Simulation summary

## interstitial O near the interface of amorphous Al2O3 on amorphous InGaZnO4, 5.3 Å into the amorphous InGaZnO4 from interface 2, bonded to 1 Ga + 1 O + 1 Zn at charge +2, bonded to 1 Ga + 2 In at charge -2
TASK results
remark: one site in one model; one charge is only metastable; the glass itself may hold the carrier; the defect moves or rebonds away from this site; its depth differs with its charge; the same calculation in HSE06 missed its lab check
+2/+1 trap level above the valence band edge of amorphous InGaZnO₄: -0.21 eV

## near-interface Al_Ga with added F in a-SiO₂/a-InGaZnO₄ (model 2), 2.3 Å into the a-InGaZnO₄ from interface 1
HISS results
remark: one site in one model; a metastable level in HSE06; the passivant doesn't stay bonded at the defect; includes a wider rearrangement of the stack; its depth differs with its charge; the same calculation in HSE06 missed its lab check
+1/0 trap level above the valence band edge of amorphous InGaZnO₄: 2.45 eV